{"compound": "BaCaZn", "space_group": "P4/nmm", "method": "HSE12s", "calculated electronic band gap [eV]": 0.00}
{"compound": "Au₅Ag₄", "space_group": "I4/mmm", "system": "neutral silver self-interstitial, 27-atom cell", "method": "r²SCAN+SOC", "average DOS within approximately ±0.4 eV of the Fermi level [states/eV per atom]": 0.283}
{"compound": "Ti₃Sn", "space_group": "I4/mmm", "system": "magnesium substitutional on titanium (site 1 of 2), 1 in 27", "method": "hybrid DFT (HSE06)", "average DOS within approximately ±0.4 eV of the Fermi level [states/eV per atom]": 0.650}
{"compound": "HfMoAs", "space_group": "P31m", "system": "neutral hydrogen in an interstitial position, 27-atom cell", "method": "DFT (r2SCAN)", "maximum host-atom displacement [Å]": 0.079}
{"compound": "HfTaAg (001)", "space_group": "P4/nmm", "system": "9.6 Å film", "method": "MS-PBEl", "average DOS within approximately ±0.2 eV of the Fermi level [states/eV per atom]": 1.257}
{"compound": "TaMnTe₂", "system": "neutral tellurium-site vacancy (4-fold site) in a sheet, 32-atom cell", "method": "DFT (r2SCAN)", "average DOS within approximately ±0.4 eV of the Fermi level [states/eV per atom]": 0.576, "spin polarization around the Fermi energy [%]": -9.25, "total spin moment per cell [μ_B]": 13.72, "highest spin moment of any atom [μ_B]": 3.019}
{"compound": "Mg₃Y₃PtPd₂", "space_group": "P31m", "system": "neutral magnesium on the palladium site, 54-atom cell, from the pure elements", "method": "DFT (LDA)", "remark": "doubtful: it includes the strain energy of another functional's geometry", "defect formation energy [eV]": 2.03}
{"compound": "Ta₂PdS₆", "space_group": "C2/m", "system": "tellurium substitutional on sulfur (site 2 of 3), 1 in 18", "method": "PET-OMAD-S (machine-learned potential)", "remark": "doubtful: it includes the strain energy of another functional's geometry", "substitution energy [eV]": 0.96}